When an O atom (bonded to 3 In and 1 Ga; 3.03 Å from the defect) at interstitial H (charge -1; as H on metal; nearest metals Ga at 1.5 Å, In at 2.3 Å, In at 2.9 Å, In at 3.1 Å and In at 3.3 Å) in In-Ga-Zn oxide (amorphous, 2:1:1 metal atomic ratio) is calculated with HSE06 on r²SCAN geometries (remark: such values missed their lab check; a learned potential made the glass; usually not the lowest form at this charge; includes a lasting rearrangement of the glass), the C_Q (e²qQ/h) of ¹⁷O is 4.25 MHz.
When an O atom (bonded to 2 In and 2 Ga; 3.18 Å from the defect) at an O vacancy (charge 0; the missing O was bonded to 2 In and 1 Ga; nearest metals Ga at 1.1 Å, In at 2.0 Å, In at 3.0 Å, Zn at 3.2 Å and In at 3.6 Å) in amorphous InGaZnO4 (cooled at 270 K/ps) is calculated with LAK on r²SCAN geometries (remark: such values missed their lab check; a learned potential made the glass; includes a lasting rearrangement of the glass), the C_Q (e²qQ/h) of ¹⁷O is 3.06 MHz.